First-principles data

ScRh2PtB (No. 123), neutral Rh antisite on the Pt site (Rh_Pt), cell size N_atoms = 30 by r²SCAN => mean outward shift of the defect site's first shell of neighbours -0.040 Å, largest shift of a host atom 0.045 Å
Mo2Si (I4/mcm), Cr substituting for Mo, 1 in 16 by HSE => substitution energy 1.62 eV